Computed values

Crystal & Space group & Theory & Result \\
\hline
stannite Cu2ZnSiTe4 & I-42m, #121 & a photovoltaic cell's simulation (drift-diffusion, with HSE06's gap and AMSET on r2SCAN's bands) & optical-to-electrical conversion efficiency under 520 nm laser irradiation 16.2 %; fill factor under 520 nm laser illumination 74 %; open-circuit voltage under 520 nm laser illumination 0.54 V \\
In3AlSb4 & P-43m & a photovoltaic cell's simulation (drift-diffusion, with HSE06's gap and AMSET on r2SCAN's bands) & optical-to-electrical conversion efficiency under 520 nm laser irradiation 10.6 %; fill factor under 520 nm laser illumination 68 %; short-circuit current per unit incident power under 520 nm laser illumination 419 mA/W; open-circuit voltage under 520 nm laser illumination 0.37 V \\
La5O2NS4 & C2/m & a photovoltaic cell's simulation (drift-diffusion, with HSE06's gap and AMSET on r2SCAN's bands) & optical-to-electrical conversion efficiency under 520 nm laser irradiation 0.00 % \\
orthorhombic LiSi2N3 & Cmc2_1, #36 & a photovoltaic cell's simulation (drift-diffusion, with HSE06's gap and AMSET on r2SCAN's bands) & optical-to-electrical conversion efficiency under 520 nm laser irradiation 0.00 % \\
tetragonal CuGa3As2Se2 & P-4m2, #115 & a photovoltaic cell's simulation (drift-diffusion, with HSE06's gap and AMSET on r2SCAN's bands) & optical-to-electrical conversion efficiency under 520 nm laser irradiation 21.9 %; fill factor under 520 nm laser illumination 78 %; short-circuit current per unit incident power under 520 nm laser illumination 415 mA/W; open-circuit voltage under 520 nm laser illumination 0.68 V \\
hexagonal La3CuSiS7 & P6_3, #173 & a photovoltaic cell's simulation (drift-diffusion, with HSE06's gap and AMSET on r2SCAN's bands) & optical-to-electrical conversion efficiency under 520 nm laser irradiation 0.00 % \\
orthorhombic strontium zinc sulfide (Sr2ZnS3) & Pnma, #62 & a photovoltaic cell's simulation (drift-diffusion, with HSE06's gap and AMSET on r2SCAN's bands) & optical-to-electrical conversion efficiency under 520 nm laser irradiation 0.00 % \\
orthorhombic yttrium aluminum telluride (YAlTe3) & Cmc2_1, #36 & a photovoltaic cell's simulation (drift-diffusion, with HSE06's gap and AMSET on r2SCAN's bands) & optical-to-electrical conversion efficiency under 520 nm laser irradiation 31.6 %; fill factor under 520 nm laser illumination 82 %; short-circuit current per unit incident power under 520 nm laser illumination 399 mA/W; open-circuit voltage under 520 nm laser illumination 0.96 V \\